DFT results

When the aqueous cleavage of the Si-N bond of Si(NH2)(OH)2-N(SiH3)2 (a cluster model of silicon nitride) by HF2⁻ (3 further explicit waters, etchant at 1 mol/L, an alternative to the lowest path found, associative path) is calculated with PBE0-D3(BJ)/SMD//B3LYP-D4 (remark: this method missed its lab check; ωB97M-V's Si-N barriers are far below those from measured etch rates), the Gibbs energy barrier at 25 °C (largest rise from the reactants or any minimum reached first) is 63.2 kJ/mol.

When an ordered monolayer of the alcohol C12H26O (R-OH → RO* + ½ H2, R = dodecyl) on pristine Cu(111) (3.64 molecules per square nanometre, with 1 in the computational cell) is calculated with BEEF-vdW on rev-vdW-DF2 geometries (remark: this kind of calculation missed its lab check; such changes were mostly too negative), the change in work function on coating is -1.38 eV.

We ran r2SCAN+rVV10 on MoCl5 adsorbed on a full inhibitor layer of butylphosphonic acid (bound by BuPO3H2 + OH* → PC4H10O3* + H2O; 5.4 per nm²), less one molecule per cell, on amorphous Al2O3 with 7.2 OH per nm² (1.11 nm² cell) (remark: not checked against measurements; includes a rearrangement of the surface; one patch of a glass that a learned potential made; the reference layer relaxed to a lower form; the slab has a lower form) and found that its molecular adsorption energy (negative if bound) is -1.52 eV.

We ran r2SCAN meta-GGA on CsCl-type RhAl(110) carrying a lone S adsorbate in every surface cell (A = 100 Å² per surface cell) (remark: not checked against measurements; a wider cell would probably scatter more) and found that its fraction of reflected electrons that keep their in-plane wavevector is 0.79 and its fraction of electrons reflected into another band is 0.14.

We ran RPBE-D3//r2SCAN+rVV10 on Hf(OEt)4 adsorbed on α-cristobalite SiO2(101) with 2.4 OSiMe3 and 2.4 OH per nm² (intact molecule, surface coverage 0.61 nm^-2) (remark: not checked against measurements; one of several forms of this termination; counts from the monomer, though the vapour can be largely dimers) and found that its adsorption energy (negative if bound) is -0.93 eV.

We ran DFT (PBEsol) on Al_4 cluster on the clean ZrN(100) surface (adsorption only, no surface reaction) (remark: the same calculation in r2SCAN+rVV10 missed its lab check) and found that its energy of the heaped or upright form less the flat-lying form is 1.04 eV.

We ran transition-state theory on ωB97M-V//r2SCAN+rVV10 on the reaction O-[C3H9Si]* + Hf(NMe2)4 → O-Hf(NMe2)3* + [C3H9Si]NMe2 (Hf(NMe2)4 = tetrakis(dimethylamido)hafnium) at a full inhibitor layer of (diethylamino)trimethylsilane (bound by SiMe3(NEt2) + H* → SiC3H9* + C4H11N; 2.5 per nm²), less one molecule per cell, on amorphous HfO2 with 6.7 OH per nm² (1.19 nm² cell, gas at 10 Pa) (remark: not checked against measurements; an unconfirmed saddle; one patch of a glass that a learned potential made; other bonds change too; with estimated vibrations) and found that its log10 of the net rate per site in s⁻¹, ignoring competing reactions (150 °C) is -12.8, its log10 of the net rate per site in s⁻¹, ignoring competing reactions (250 °C) is -11.8 and its log10 of the net rate per site in s⁻¹, ignoring competing reactions (350 °C) is -11.1.

When Sr-doped polar orthorhombic HfO2 (Pca2₁) with Sr on 6.25% of cation sites, compensating vacancies on 3.12% of O sites, and the dopants filling adjacent cation planes normal to b in turn (Hf30Sr2O62 supercell, cell shape and volume relaxed to zero stress) is calculated with r2SCAN+rVV10, the mean Born effective charge of Sr is 2.62 e, the mean Born effective charge of Hf is 5.13 e and the mean Born effective charge of O is -2.57 e.

We ran HSE06 hybrid DFT on a Fe interstitial defect in diamond cubic Si in Fd-3m, no. 227 (charge +1, spin 3/2, about C3v symmetry, nucleus: Si with 4 Si at 2.33 to 2.35 Å, 4.8 Å from the atom with the most spin) (remark: the isotropic part lacks core polarization) and found that its isotropic ²⁹Si hyperfine coupling a is -5.86 MHz and its axial ²⁹Si hyperfine coupling b (A∥ = a + 2b) is -1.13 MHz.

When the etch step (*Ge)3GeCl + HF(g) → (*Ge)3GeF + HCl(g) (HF replacing Cl) on (111) surface of germanium with every outermost atom terminated by a single chlorine atom (in-plane cell area of 1.25 nm²) is calculated with RPBE//r2SCAN+rVV10 (remark: not checked against measurements), the adsorption energy before reaction (negative if bound) is 0.02 eV, the reaction energy (from the separated reactants to the separated products) is 0.16 eV, the reaction energy (from the separated reactants to the adsorbed products, before desorption) is 0.14 eV and the desorption energy of the gaseous product is 0.02 eV.

We ran r2SCAN+rVV10 on the reaction H* + H* → H2(g) (recombinative desorption) at neighbouring atoms of two dimers in one row (Si-H and Si-H) on otherwise clean Si0.25Ge0.75(001)-2×1, strained to the lattice of Si (−3.0%) (2.36 nm² cell) (remark: this method missed its lab check on barriers; a state with two lone dangling bonds may have a lower, spin-polarized form; one random arrangement of the alloy) and found that its activation barrier is 1.97 eV and its reverse barrier (from the adsorbed products) is 0.28 eV.

We ran r2SCAN+rVV10 on defect-pyrochlore-structured CdSnO3 (stress-free, space group Fd-3m) (remark: not checked against measurements; the defect-pyrochlore cell's phonons weren't tested) and found that its shortest lattice constant is 10.277 Å, its middle lattice constant is 10.277 Å, its longest lattice constant is 10.277 Å, its volume per formula unit is 67.83 Å³ and its largest displacement from an ideal site is 0.28 Å.